Simulation summary

wurtzite ZnO with Mg on 16.7% of the cation sites, (0001) film at +1% biaxial strain, one quasi-random Zn40Mg8O48 cell, single domain | DFT (PBEsol) (remark: not checked against measurements) | stiffness tensor element c11 197 GPa | stiffness tensor element c12 115 GPa | stiffness tensor element c13 102 GPa | stiffness tensor element c33 183 GPa | stiffness tensor element c44 40 GPa
wurtzite Al0.67Sc0.33N doped with 8.33% Y on the cation sites, (0001) thin film under +2% biaxial strain, one quasirandom Al28Sc16Y4N48 supercell, monodomain state | DFT (PBEsol) (remark: not checked against measurements) | stiffness tensor element c11 256 GPa | stiffness tensor element c12 143 GPa | stiffness tensor element c13 130 GPa | stiffness tensor element c33 130 GPa | stiffness tensor element c44 108 GPa
polar Pca2₁ phase of HfO2 with 6.25 cat.% Gd and compensating vacancies on 1.56% of O sites, (001)-oriented film, ε = -2% (biaxial), one Hf30Gd2O63 special quasirandom structure, monodomain, x1 along the long cell axis, x3 along P referenced to fluorite | r2SCAN meta-GGA (remark: not checked against measurements) | stiffness tensor element c11 436 GPa | stiffness tensor element c22 401 GPa | stiffness tensor element c33 422 GPa | stiffness tensor element c23 147 GPa | stiffness tensor element c13 138 GPa | stiffness tensor element c12 190 GPa
AlN (wurtzite), Mg content 8.33% and Hf content 8.33% of cation sites, (0001) thin film under +2% biaxial strain, one quasirandom Al40Mg4Hf4N48 supercell, monodomain state | r2SCAN meta-GGA (remark: not checked against measurements) | stiffness tensor element c11 327 GPa | stiffness tensor element c12 115 GPa | stiffness tensor element c13 112 GPa | stiffness tensor element c33 249 GPa | stiffness tensor element c44 119 GPa
polar Pca2₁ Hf0.5Zr0.5O2 with cation-site fractions of 6.25% La and 6.25% Ta, mechanically free, single Hf14Zr14La2Ta2O64 SQS, monodomain, long axis as 1, polarization as 3, sign of P taken from the fluorite reference | r2SCAN meta-GGA (remark: not checked against measurements) | stiffness tensor element c11 325 GPa | stiffness tensor element c22 384 GPa | stiffness tensor element c33 370 GPa | stiffness tensor element c23 129 GPa | stiffness tensor element c13 99 GPa | stiffness tensor element c12 129 GPa
wurtzite GaN with Zn on 4.17% of the cation sites and Hf on 4.17% of the cation sites, stress-free, one quasi-random Ga44Zn2Hf2N48 cell, single domain | r2SCAN+rVV10 (remark: not checked against measurements) | stiffness tensor element c11 346 GPa | stiffness tensor element c12 137 GPa | stiffness tensor element c13 105 GPa | stiffness tensor element c33 373 GPa | stiffness tensor element c44 91 GPa
polar Pca2₁ phase of Hf0.5Zr0.5O2 with 12.5 cat.% Ga and compensating vacancies on 3.12% of O sites, (001)-oriented film, ε = -2% (biaxial), one Hf14Zr14Ga4O62 special quasirandom structure, monodomain, x1 along the long cell axis, x3 along P referenced to fluorite | DFT (PBEsol) (remark: not checked against measurements) | stiffness tensor element c11 360 GPa | stiffness tensor element c22 353 GPa | stiffness tensor element c33 373 GPa | stiffness tensor element c23 134 GPa | stiffness tensor element c13 106 GPa | stiffness tensor element c12 157 GPa
wurtzite AlN with Dy on 4.17% of the cation sites, stress-free, one quasi-random Al46Dy2N48 cell, single domain | r2SCAN+rVV10 (remark: not checked against measurements) | stiffness tensor element c11 382 GPa | stiffness tensor element c12 139 GPa | stiffness tensor element c13 112 GPa | stiffness tensor element c33 358 GPa | stiffness tensor element c44 114 GPa
Al0.75Sc0.25N (wurtzite), Mg content 8.33% and Ti content 8.33% of cation sites, unstressed single-domain crystal, disorder represented by a single Al28Sc12Ti4Mg4N48 quasirandom cell | r2SCAN+rVV10 (remark: not checked against measurements) | stiffness tensor element c11 304 GPa | stiffness tensor element c12 148 GPa | stiffness tensor element c13 132 GPa | stiffness tensor element c33 199 GPa | stiffness tensor element c44 101 GPa
GaN (wurtzite), Li content 2.08% and Hf content 4.17% of cation sites, unstressed single-domain crystal, disorder represented by a single Ga45Hf2LiN48 quasirandom cell | DFT-LDA (remark: not checked against measurements) | stiffness tensor element c11 343 GPa | stiffness tensor element c12 136 GPa | stiffness tensor element c13 106 GPa | stiffness tensor element c33 368 GPa | stiffness tensor element c44 90 GPa
polar o-phase (Pca21) Hf0.5Zr0.5O2 containing uncompensated O vacancies at a site concentration of 4.69%, mechanically free, single Hf16Zr16O61 SQS, monodomain, long axis as 1, polarization as 3, sign of P taken from the fluorite reference | r2SCAN+rVV10 (remark: not checked against measurements) | stiffness tensor element c11 382 GPa | stiffness tensor element c22 378 GPa | stiffness tensor element c33 333 GPa | stiffness tensor element c23 119 GPa | stiffness tensor element c13 113 GPa | stiffness tensor element c12 155 GPa
wurtzite AlN with In on 12.5% of the cation sites and La on 12.5% of the cation sites, stress-free, one quasi-random Al36In6La6N48 cell, single domain | r2SCAN meta-GGA (remark: not checked against measurements) | stiffness tensor element c11 289 GPa | stiffness tensor element c12 125 GPa | stiffness tensor element c13 104 GPa | stiffness tensor element c33 290 GPa | stiffness tensor element c44 81 GPa
polar o-phase (Pca21) ZrO2 containing uncompensated O vacancies at a site concentration of 6.25%, stress-free Zr32O60 cell, monodomain, 1 = long axis, 3 = polarization direction with fluorite as the nonpolar reference | r2SCAN meta-GGA (remark: not checked against measurements) | stiffness tensor element c11 347 GPa | stiffness tensor element c22 354 GPa | stiffness tensor element c33 305 GPa | stiffness tensor element c23 110 GPa | stiffness tensor element c13 101 GPa | stiffness tensor element c12 141 GPa
wurtzite Al0.67Sc0.33N doped with 12.5% La on the cation sites, unstressed single-domain crystal, disorder represented by a single Al26Sc16La6N48 quasirandom cell | r2SCAN meta-GGA (remark: not checked against measurements) | stiffness tensor element c11 231 GPa | stiffness tensor element c12 133 GPa | stiffness tensor element c13 115 GPa | stiffness tensor element c33 207 GPa | stiffness tensor element c44 77 GPa
polar o-phase (Pca21) HfO2 containing uncompensated O vacancies at a site concentration of 3.12%, Hf32O62 supercell, +2% biaxial strain in the (111) film plane, monodomain, long axis in direction 1 and fluorite-referenced polarization in direction 3 | r2SCAN+rVV10 (remark: not checked against measurements) | stiffness tensor element c11 336 GPa | stiffness tensor element c22 385 GPa | stiffness tensor element c33 368 GPa | stiffness tensor element c23 114 GPa | stiffness tensor element c13 88 GPa | stiffness tensor element c12 120 GPa
polar orthorhombic (Pca21) Hf0.5Zr0.5O2 with Fe on 12.5% of the cation sites and compensating vacancies on 3.12% of the O sites, stress-free, one quasi-random Hf14Zr14Fe4O62 cell, single domain, axis 1 the long one and 3 along the polarization as counted from fluorite | HSE06 hybrid DFT (remark: not checked against measurements) | stiffness tensor element c11 292 GPa | stiffness tensor element c22 365 GPa | stiffness tensor element c33 364 GPa | stiffness tensor element c23 120 GPa | stiffness tensor element c13 76 GPa | stiffness tensor element c12 112 GPa
ZnO (wurtzite), Li content 16.7% and Sc content 16.7% of cation sites, unstressed single-domain crystal, disorder represented by a single Zn32Li8Sc8O48 quasirandom cell | HSE06 hybrid DFT (remark: not checked against measurements) | stiffness tensor element c11 171 GPa | stiffness tensor element c12 100 GPa | stiffness tensor element c13 85 GPa | stiffness tensor element c33 109 GPa | stiffness tensor element c44 46 GPa
AlN (wurtzite), Zn content 16.7% and Zr content 16.7% of cation sites, (0001) thin film under +3% biaxial strain, one quasirandom Al32Zn8Zr8N48 supercell, monodomain state | DFT (PBEsol) (remark: not checked against measurements) | stiffness tensor element c11 268 GPa | stiffness tensor element c12 116 GPa | stiffness tensor element c13 115 GPa | stiffness tensor element c33 183 GPa | stiffness tensor element c44 100 GPa
AlN (wurtzite), Sr content 25% and Ti content 25% of cation sites, unstressed single-domain crystal, disorder represented by a single Al24Sr12Ti12N48 quasirandom cell | r2SCAN meta-GGA (remark: not checked against measurements) | stiffness tensor element c11 221 GPa | stiffness tensor element c12 118 GPa | stiffness tensor element c13 97 GPa | stiffness tensor element c33 197 GPa | stiffness tensor element c44 69 GPa
Ce-alloyed polar Pca2₁ HfO2 with Ce on 12.5% of cation sites, (001)-oriented film, ε = +2% (biaxial), one Hf28Ce4O64 special quasirandom structure, monodomain, x1 along the long cell axis, x3 along P referenced to fluorite | DFT (PBEsol) (remark: not checked against measurements) | stiffness tensor element c11 242 GPa | stiffness tensor element c22 352 GPa | stiffness tensor element c33 335 GPa | stiffness tensor element c23 115 GPa | stiffness tensor element c13 77 GPa | stiffness tensor element c12 83 GPa
polar Pca2₁ phase of ZrO2 with 6.25 cat.% Y and compensating vacancies on 1.56% of O sites, (001)-oriented film, ε = -1% (biaxial), one Zr30Y2O63 special quasirandom structure, monodomain, x1 along the long cell axis, x3 along P referenced to fluorite | r2SCAN meta-GGA (remark: not checked against measurements) | stiffness tensor element c11 377 GPa | stiffness tensor element c22 381 GPa | stiffness tensor element c33 388 GPa | stiffness tensor element c23 134 GPa | stiffness tensor element c13 119 GPa | stiffness tensor element c12 162 GPa
wurtzite-structure ZnO with 8.33% cation-site occupancy by lanthanum and 4.17% charge-compensating metal-site vacancies, unstressed single-domain crystal, disorder represented by a single Zn42La4O48 quasirandom cell | r2SCAN meta-GGA (remark: not checked against measurements) | stiffness tensor element c11 177 GPa | stiffness tensor element c12 106 GPa | stiffness tensor element c13 95 GPa | stiffness tensor element c33 197 GPa | stiffness tensor element c44 31 GPa
polar orthorhombic (Pca21) HfO2 with N on 1.56% of the anion sites and F on 1.56% of the anion sites, stress-free Hf32O62NF cell, monodomain, 1 = long axis, 3 = polarization direction with fluorite as the nonpolar reference | DFT (PBEsol) (remark: not checked against measurements) | stiffness tensor element c11 394 GPa | stiffness tensor element c22 398 GPa | stiffness tensor element c33 394 GPa | stiffness tensor element c23 133 GPa | stiffness tensor element c13 119 GPa | stiffness tensor element c12 153 GPa
Zr-alloyed polar Pca2₁ HfO2 with Zr on 50% of cation sites, mechanically free, single Hf16Zr16O64 SQS, monodomain, long axis as 1, polarization as 3, sign of P taken from the fluorite reference | r2SCAN meta-GGA (remark: not checked against measurements) | stiffness tensor element c11 374 GPa | stiffness tensor element c22 403 GPa | stiffness tensor element c33 395 GPa | stiffness tensor element c23 130 GPa | stiffness tensor element c13 108 GPa | stiffness tensor element c12 143 GPa
wurtzite AlN doped with 20.8% Sc on the cation sites, unstressed single-domain crystal, disorder represented by a single Al38Sc10N48 quasirandom cell | r2SCAN meta-GGA | stiffness tensor element c11 341 GPa | stiffness tensor element c12 143 GPa | stiffness tensor element c13 124 GPa | stiffness tensor element c33 274 GPa | stiffness tensor element c44 107 GPa
AlN (wurtzite), Mg content 12.5% and Zr content 12.5% of cation sites, unstressed single-domain crystal, disorder represented by a single Al36Mg6Zr6N48 quasirandom cell | HSE06 hybrid DFT (remark: not checked against measurements) | stiffness tensor element c11 331 GPa | stiffness tensor element c12 144 GPa | stiffness tensor element c13 121 GPa | stiffness tensor element c33 244 GPa | stiffness tensor element c44 107 GPa
wurtzite AlN doped with 8.33% B on the cation sites, (0001) thin film under +2% biaxial strain, one quasirandom Al44B4N48 supercell, monodomain state | DFT (PBEsol) (remark: not checked against measurements) | stiffness tensor element c11 356 GPa | stiffness tensor element c12 112 GPa | stiffness tensor element c13 110 GPa | stiffness tensor element c33 310 GPa | stiffness tensor element c44 123 GPa
polar Pca2₁ phase of Hf0.5Zr0.5O2 with 12.5 cat.% Y and compensating vacancies on 3.12% of O sites, (001)-oriented film, ε = +2% (biaxial), one Hf14Zr14Y4O62 special quasirandom structure, monodomain, x1 along the long cell axis, x3 along P referenced to fluorite | r2SCAN+rVV10 (remark: not checked against measurements) | stiffness tensor element c11 255 GPa | stiffness tensor element c22 343 GPa | stiffness tensor element c33 345 GPa | stiffness tensor element c23 109 GPa | stiffness tensor element c13 85 GPa | stiffness tensor element c12 81 GPa
wurtzite AlN doped with 33.3% La on the cation sites, (0001) thin film under 0% biaxial strain, one quasirandom Al32La16N48 supercell, monodomain state | r2SCAN meta-GGA (remark: not checked against measurements) | stiffness tensor element c11 200 GPa | stiffness tensor element c12 111 GPa | stiffness tensor element c13 100 GPa | stiffness tensor element c33 234 GPa | stiffness tensor element c44 44 GPa
GaN (wurtzite), Li content 12.5% and Ti content 25% of cation sites, unstressed single-domain crystal, disorder represented by a single Ga30Ti12Li6N48 quasirandom cell | r2SCAN meta-GGA (remark: not checked against measurements) | stiffness tensor element c11 276 GPa | stiffness tensor element c12 121 GPa | stiffness tensor element c13 101 GPa | stiffness tensor element c33 236 GPa | stiffness tensor element c44 78 GPa
Ce-alloyed polar Pca2₁ HfO2 with Ce on 3.12% of cation sites, mechanically free, single Hf31CeO64 SQS, monodomain, long axis as 1, polarization as 3, sign of P taken from the fluorite reference | HSE06 hybrid DFT (remark: not checked against measurements) | stiffness tensor element c11 375 GPa | stiffness tensor element c22 420 GPa | stiffness tensor element c33 411 GPa | stiffness tensor element c23 135 GPa | stiffness tensor element c13 108 GPa | stiffness tensor element c12 145 GPa
AlN (wurtzite), Ga content 16.7% and Y content 16.7% of cation sites, unstressed single-domain crystal, disorder represented by a single Al32Ga8Y8N48 quasirandom cell | DFT (PBEsol) (remark: not checked against measurements) | stiffness tensor element c11 289 GPa | stiffness tensor element c12 134 GPa | stiffness tensor element c13 114 GPa | stiffness tensor element c33 271 GPa | stiffness tensor element c44 84 GPa